Computed values

Q: What does RPBE give for L21 LaAg₂In?
A: The density of electronic states g(E) within roughly 0.2 eV on either side of the Fermi level is 0.401 states/eV per atom and the average band velocity magnitude at EF is 6.215 10⁵ m/s.

Q: What does r²SCAN give for ordered Ta₀.₂₅Nb₀.₇₅C (space group C2/m)?
A: The density of electronic states g(E) within roughly 0.2 eV on either side of the Fermi level is 0.348 states/eV per atom.

Task: estimate the PBEsol result for Pt₂CoNi₂Al₅ (space group C2/m) (uniaxial ε_[010] = +1.6%, ε⊥ = 0).
Answer: density of electronic states g(E) within roughly 0.2 eV on either side of the Fermi level 0.429 states/eV per atom, strain-induced change in total energy 2.939 meV atom⁻¹ and longitudinal stress in uniaxial tension (+) or compression (−) 4.665 GPa

Q: What does PBEsol give for Mn₆NaZnN₂ (space group P4/mmm)?
A: The density of electronic states g(E) within roughly 0.2 eV on either side of the Fermi level is 0.823 states/eV per atom, the spin polarization ratio near the Fermi energy is -25.25 % and the largest on-site spin moment is 2.544 μB.

Q: What does r²SCAN give for CsCl-type TiCo?
A: The density of electronic states g(E) within roughly 0.2 eV on either side of the Fermi level is 0.592 states/eV per atom, the average band velocity magnitude at EF is 4.213 10⁵ m/s, the spin polarization ratio near the Fermi energy is 66.39 % and the largest on-site spin moment is 1.362 μB.

Q: What does r²SCAN give for ordered TiSi₀.₇₅Ge₀.₂₅ (space group Fmmm) (+2.4% axial strain in the [001] direction)?
A: The density of electronic states g(E) within roughly 0.2 eV on either side of the Fermi level is 0.565 states/eV per atom, the strain-induced change in total energy is 1.390 meV atom⁻¹ and the longitudinal stress in uniaxial tension (+) or compression (−) is 1.526 GPa.

Q: What does PBEsol give for Sc₄RuZnGa₂ (space group R3̄m) (-1.5% axial strain in the [0001] direction)?
A: The density of electronic states g(E) within roughly 0.2 eV on either side of the Fermi level is 0.478 states/eV per atom, the strain-induced change in total energy is 2.625 meV atom⁻¹ and the longitudinal stress in uniaxial tension (+) or compression (−) is -3.158 GPa.

Q: What does r²SCAN give for CsCl-type LaHg (space group Pm-3m)?
A: The density of electronic states g(E) within roughly 0.2 eV on either side of the Fermi level is 1.417 states/eV per atom and the average band velocity magnitude at EF is 3.079 10⁵ m/s.

Task: estimate the LAK result for TiTaMo4 (space group P2/m) (+1.5% biaxial strain in the (001) plane, other dimensions held).
Answer: density of electronic states g(E) within roughly 0.2 eV on either side of the Fermi level 0.807 states/eV per atom

Q: What does PBE give for BaSnNb₂O₆ (space group P4/mmm)?
A: The density of electronic states g(E) within roughly 0.2 eV on either side of the Fermi level is 0.306 states/eV per atom.

Task: estimate the vdW-DF-cx result for Zr₂InC MAX phase (biaxially strained by -1.5% in the (0001) plane).
Answer: density of electronic states g(E) within roughly 0.2 eV on either side of the Fermi level 0.290 states/eV per atom

Task: estimate the AM05 result for TaInS₂ (space group P6̄m2).
Answer: density of electronic states g(E) within roughly 0.2 eV on either side of the Fermi level 0.312 states/eV per atom and average band velocity magnitude at EF 5.094 10⁵ m/s

Q: What does PW91 give for Au₂Ge₂S₅ (space group P3̄m1) (remark: doubtful)?
A: The density of electronic states g(E) within roughly 0.2 eV on either side of the Fermi level is 0.520 states/eV per atom.

Task: estimate the r²SCAN result for ordered Sn₀.₂₅Ge₀.₇₅ (space group P4̄m2).
Answer: density of electronic states g(E) within roughly 0.2 eV on either side of the Fermi level 0.026 states/eV per atom

Task: estimate the PBE result for cubic perovskite SrCoO₃ (space group Pm3̄m).
Answer: density of electronic states g(E) within roughly 0.2 eV on either side of the Fermi level 0.642 states/eV per atom, spin polarization ratio near the Fermi energy -74.81 % and largest on-site spin moment 1.909 μB
In the lab, it shows an ordered moment of 2.1 μB (cubic perovskite, polycrystal, for Co, electrochemical synthesis).

Q: What does LDA give for Hf3V2CN4 (space group R-3m)?
A: The density of electronic states g(E) within roughly 0.2 eV on either side of the Fermi level is 0.460 states/eV per atom.

Q: What does revTPSS give for fcc Au?
A: The density of electronic states g(E) within roughly 0.2 eV on either side of the Fermi level is 0.278 states/eV per atom, the average band velocity magnitude at EF is 13.61 10⁵ m/s, the Hill shear modulus is 30.40 GPa, the E_VRH is 86.30 GPa, the elastic tensor component C11 is 199.8 GPa and the elastic tensor component C12 is 167.1 GPa.
Measurements on it find a shear modulus of 27 GPa (fcc), a Young's modulus of 78 GPa (isotropic), a C11 of 192.44 GPa (single crystal, 296.5 K) and a C12 of 162 GPa (fcc).

Task: estimate the PBEsol result for fluorite-type LuH2 (space group Fm-3m) (+1% biaxial strain in the (111) plane, other dimensions held).
Answer: density of electronic states g(E) within roughly 0.2 eV on either side of the Fermi level 0.195 states/eV per atom, average band velocity magnitude at EF 7.135 10⁵ m/s, strain-induced change in total energy 1.312 meV atom⁻¹ and average in-plane normal stress (+ tensile, − compressive) 2.404 GPa

Task: estimate the PBE result for CSi₇ (space group R3) (-1.5% axial strain in the [112̄0] direction).
Answer: density of electronic states g(E) within roughly 0.2 eV on either side of the Fermi level 0.142 states/eV per atom, strain-induced change in total energy 1.895 meV atom⁻¹ and longitudinal stress in uniaxial tension (+) or compression (−) -2.536 GPa

Q: What does PBEsol give for a sheet of SnCuO2 (+4.5% uniaxial strain in its plane, at right angles to a shortest lattice vector, other dimensions held) (remark: doubtful)?
A: The density of electronic states g(E) within roughly 0.2 eV on either side of the Fermi level is 0.385 states/eV per atom.

Task: estimate the r²SCAN result for TaMo (space group Cmmm) (cell parameters taken from WMo).
Answer: density of electronic states g(E) within roughly 0.2 eV on either side of the Fermi level 0.643 states/eV per atom and average band velocity magnitude at EF 7.192 10⁵ m/s

Task: estimate the LDA result for rhombohedral Ni₃S₂ (-2.4% axial strain in the [112̄0] direction).
Answer: density of electronic states g(E) within roughly 0.2 eV on either side of the Fermi level 0.380 states/eV per atom

Task: estimate the LDA result for CoCuAl₄ (space group P4/mmm) (cell parameters taken from IrCuAl₄).
Answer: density of electronic states g(E) within roughly 0.2 eV on either side of the Fermi level 0.530 states/eV per atom

Task: estimate the r²SCAN result for Ni₃Si (space group Pm3̄m) (biaxially strained by +1.2% in the (111) plane) (remark: doubtful).
Answer: density of electronic states g(E) within roughly 0.2 eV on either side of the Fermi level 0.430 states/eV per atom

Q: What does MS2 give for zinc-blende VN (space group F-43m)?
A: The density of electronic states g(E) within roughly 0.2 eV on either side of the Fermi level is 1.065 states/eV per atom, the average band velocity magnitude at EF is 2.447 10⁵ m/s and the ΔE relative to the B1 phase is 231.7 meV atom⁻¹.

Q: What does LDA give for IrCu₂NiAl₄ (space group Pmm2)?
A: The density of electronic states g(E) within roughly 0.2 eV on either side of the Fermi level is 0.309 states/eV per atom.

Q: What does r²SCAN give for ZrTiSiGe (space group Pmm2) (+3% axial strain in the [100] direction)?
A: The density of electronic states g(E) within roughly 0.2 eV on either side of the Fermi level is 0.455 states/eV per atom and the average band velocity magnitude at EF is 3.931 10⁵ m/s.

Task: estimate the PBEsol result for LiZn (space group P4/mmm).
Answer: density of electronic states g(E) within roughly 0.2 eV on either side of the Fermi level 0.310 states/eV per atom and average band velocity magnitude at EF 10.75 10⁵ m/s

Task: estimate the rVV10+SOC result for Au2InGaO4 (space group C2/m) (-1% uniaxial strain along [001]).
Answer: density of electronic states g(E) within roughly 0.2 eV on either side of the Fermi level 0.151 states/eV per atom

Q: What does PBEsol give for a 2D sheet of Nb₃SnS₈?
A: The density of electronic states g(E) within roughly 0.2 eV on either side of the Fermi level is 0.493 states/eV per atom.

Q: What does LAK give for ordered In₀.₅Ga₀.₅As (space group P4/mmm) (cell parameters taken from InGaSb₂)?
A: The density of electronic states g(E) within roughly 0.2 eV on either side of the Fermi level is 0.366 states/eV per atom and the average band velocity magnitude at EF is 9.262 10⁵ m/s.

Q: What does r²SCAN give for L10 NiFe (space group P4/mmm)?
A: The density of electronic states g(E) within roughly 0.2 eV on either side of the Fermi level is 0.592 states/eV per atom, the average band velocity magnitude at EF is 5.322 10⁵ m/s, the spin polarization ratio near the Fermi energy is -56.53 % and the largest on-site spin moment is 2.910 μB.
Experimentally, Fe0.5Ni0.5 (alloy, Fm-3m) has an ordered moment of 2.6 μB (for Fe, neutron diffraction and magnetometry).